Computed values

OFR2 run on Y-Ni-In compound YNiIn [P-62m, #189], +3% equibiaxial strain in (10-10), other strain components zero finished: density of states within about 0.2 eV of the Fermi level = 0.831 states/eV per atom
r²SCAN run on ScIrCoSi (scandium iridium cobalt silicide) [F-43m, #216] finished: density of states within about 0.2 eV of the Fermi level = 0.264 states/eV per atom, mean Fermi velocity = 5.301 10⁵ m/s, spin polarisation near the Fermi level = 93.91 %, shear modulus (Hill average) = 77.50 GPa, Young's modulus (Hill average) = 204.9 GPa, elastic constant C11 = 282.3 GPa
SG4 run on WMo2Si2C5 [R3m, #160] finished: density of states within about 0.2 eV of the Fermi level = 0.459 states/eV per atom
LDA run on Zr-Co-Cu compound ZrCo4Cu [F-43m, #216], tetrahedral magnetic structure finished: density of states within about 0.2 eV of the Fermi level = 1.863 states/eV per atom, largest spin moment on one atom = 0.023 μB, energy relative to the parallel start = 19.61 meV per Co atom
SCAN run on Sn2S3Te [P3m1] finished: density of states within about 0.2 eV of the Fermi level = 0.204 states/eV per atom
GGA-PBEsol run on Zr-Co-Ni compound Zr2Co3Ni [R-3m, #166], +0.75% biaxial strain parallel to (10-10) finished: density of states within about 0.2 eV of the Fermi level = 1.266 states/eV per atom, energy relative to the unstrained cell = 1.727 meV/atom, mean in-plane stress, positive in tension = 2.654 GPa
WC run on Nb-Pt compound NbPt3 [Pmmn, #59], +1% equibiaxial strain in (100), other strain components zero finished: density of states within about 0.2 eV of the Fermi level = 0.609 states/eV per atom
LDA run on A15 Mo3Si [Pm-3n], -1.5% uniaxial strain along [001] (remark: doubtful) finished: density of states within about 0.2 eV of the Fermi level = 0.495 states/eV per atom
r2SCAN+rVV10 run on PtTiGeSi [P4mm, #99] finished: density of states within about 0.2 eV of the Fermi level = 0.652 states/eV per atom, mean Fermi velocity = 4.398 10⁵ m/s
HSEsol run on VRuCoSi3 (vanadium ruthenium cobalt silicide) [Pmm2, #25] finished: density of states within about 0.2 eV of the Fermi level = 0.285 states/eV per atom
HSE12s run on La3SnN2 [I4/mmm], at 3 GPa finished: density of states within about 0.2 eV of the Fermi level = 0.361 states/eV per atom
MS-PBEl run on Ta-Ni compound Ta7Ni [I4/mmm, #139], at a pressure of 1.5 GPa finished: density of states within about 0.2 eV of the Fermi level = 0.720 states/eV per atom
GGA-PBEsol run on Ru-Co-Ni compound RuCoNi2 [Imm2, #44], [001] axis strained uniaxially by +1.5% finished: density of states within about 0.2 eV of the Fermi level = 1.465 states/eV per atom, mean Fermi velocity = 2.217 10⁵ m/s, spin polarisation near the Fermi level = -14.16 %, largest spin moment on one atom = 1.558 μB, energy relative to the unstrained cell = 2.059 meV/atom, uniaxial stress, positive in tension = 4.367 GPa
BLYP run on Ta-Ir-Ni compound TaIrNi2 [P4/mmm, #123] finished: density of states within about 0.2 eV of the Fermi level = 0.409 states/eV per atom, mean Fermi velocity = 2.439 10⁵ m/s
r²SCAN run on Cd2WVN4 (cadmium tungsten vanadium nitride) [P-6m2, #187], cell parameters taken from Cd2WMoN4 finished: density of states within about 0.2 eV of the Fermi level = 0.267 states/eV per atom, spin polarisation near the Fermi level = -26.64 %, largest spin moment on one atom = 1.029 μB
WC run on ScSbS [P4/nmm, #129], [001] axis strained uniaxially by +4.5% finished: density of states within about 0.2 eV of the Fermi level = 0.140 states/eV per atom
AM05 run on ordered In0.75Ga0.25P [R-3m, #166] (remark: doubtful) finished: density of states within about 0.2 eV of the Fermi level = 0.493 states/eV per atom
rMGGAC run on Fe2In [P-3m1], on the lattice of Fe2Al finished: density of states within about 0.2 eV of the Fermi level = 0.291 states/eV per atom, mean Fermi velocity = 7.070 10⁵ m/s, spin polarisation near the Fermi level = 14.33 %, largest spin moment on one atom = 2.575 μB
r²SCAN run on Ti2Cr2C3N [R-3m, #166] finished: density of states within about 0.2 eV of the Fermi level = 0.441 states/eV per atom
HSE run on Hf2PdO (hafnium palladium oxide) [Cmcm, #63] finished: density of states within about 0.2 eV of the Fermi level = 0.232 states/eV per atom
optPBE-vdW run on Nb-Pt-In compound NbPtIn [P-62m, #189] finished: density of states within about 0.2 eV of the Fermi level = 0.785 states/eV per atom
TASK run on Pt-In compound Pt4In [Imma, #74] (remark: doubtful) finished: density of states within about 0.2 eV of the Fermi level = 0.531 states/eV per atom
GGA-PBEsol run on La3RuPb [Pm-3m] finished: density of states within about 0.2 eV of the Fermi level = 0.604 states/eV per atom, shear modulus (Hill average) = 27.02 GPa, Young's modulus (Hill average) = 70.00 GPa, elastic constant C11 = 100.1 GPa, elastic constant C12 = 35.49 GPa, elastic constant C44 = 23.97 GPa
revTPSS run on B1 HfN, [111] axis strained uniaxially by +2.4% finished: density of states within about 0.2 eV of the Fermi level = 0.302 states/eV per atom, mean Fermi velocity = 10.62 10⁵ m/s, energy relative to the unstrained cell = 6.408 meV/atom, uniaxial stress, positive in tension = 7.473 GPa